wurtzite aluminum nitride (P6_3mc), pair made of a germanium-on-aluminum substitution and a hafnium-on-aluminum substitution, charge -1, spin 1/2, about Cs symmetry, nucleus: Al with 4 N at 1.87 to 1.90 Å, 3.01 Å from the atom with the most spin, mean of 2 alike / PBEsol on HSE06 geometries / ²⁷Al quadrupolar coupling constant -2.95 MHz / atomic spin population (Voronoi partitioning) 0.034 electrons